| Compound | Symmetry | Case | Theory | Result | measured |
|---|---|---|---|---|---|
| Nb2AsP | Cm, No. 8 | - | PBEsol | length of lattice vector a 11.94 Å; b lattice parameter 3.368 Å; unit-cell edge length c 10.18 Å; β (conventional cell) 106.4 ° | - |
| VSi5C6 | P-4m2 | Sb substituting for Si (site 3 of 3), 20% Sb | PBEsol | length of lattice vector a 3.169 Å; unit-cell edge length c 13.60 Å; mean dopant–neighbour distance over the 4 closest atoms 2.122 Å; volume change per atom 8.108 % | - |
| InSbSTe2 | R3m, No. 160 | - | PBE+D3(BJ) | length of lattice vector a 4.192 Å; unit-cell edge length c 27.66 Å | - |
| AsSbCl3I3 | - | sheet | r²SCAN | length of lattice vector a 7.558 Å; b lattice parameter 7.559 Å; average nearest-neighbor distance ⟨d_NN⟩ 2.493 Å; height difference Δz between the highest and lowest atoms 3.375 Å; mean nearest-neighbour distance of Cl 2.219 Å | - |
| NaLiC2 | Imm2 | - | PBE | length of lattice vector a 4.060 Å; b lattice parameter 5.099 Å; unit-cell edge length c 5.989 Å | - |
| TlGeF3 | P2_1/m, No. 11 | - | rev-vdW-DF2 | length of lattice vector a 4.791 Å; b lattice parameter 5.910 Å; unit-cell edge length c 7.221 Å; crystal density 5.623 g/cc; average nearest-neighbor distance ⟨d_NN⟩ 2.070 Å; β (conventional cell) 105.2 ° | - |
| Ge7Si | P3m1, No. 156 | - | r²SCAN | length of lattice vector a 3.981 Å; unit-cell edge length c 13.06 Å | - |
| zinc-blende GaSb | - | selenium atom occupying an antimony lattice site, on 1 of 16 sublattice sites | PBEsol | length of lattice vector a 6.112 Å; mean dopant–neighbour distance over the 4 closest atoms 2.606 Å; volume change per atom -0.047 % | - |
| beta-Sn | I41/amd | - | PBE | length of lattice vector a 5.932 Å; unit-cell edge length c 3.229 Å | a = 5.831, c = 3.182 Å (white tin, tetragonal) |
| MgHgZn2S4 | P3m1, No. 156 | chlorine atom occupying a sulfur lattice site (next to 3 Hg and 1 Zn), on 1 of 16 sublattice sites | PBE | length of lattice vector a 3.978 Å; unit-cell edge length c 13.35 Å; mean dopant–neighbour distance over the 4 closest atoms 2.739 Å; volume change per atom 1.561 % | - |
| A-type Y2O3 | P-3m1 | As substituting for O (6-fold site), under +1% of biaxial strain in the (0001) plane, 1 in 18 | PBE | length of lattice vector a 3.705 Å; unit-cell edge length c 6.047 Å; mean dopant–neighbour distance over the 6 closest atoms 2.787 Å; volume change per atom 3.594 % | - |
| Ba2LaRuO6 | R-3 | Ir substituting for Ru, 25% Ir | PBEsol | length of lattice vector a 6.057 Å; unit-cell edge length c 14.56 Å; mean dopant–neighbour distance over the 6 closest atoms 1.958 Å; volume change per atom 0.129 % | - |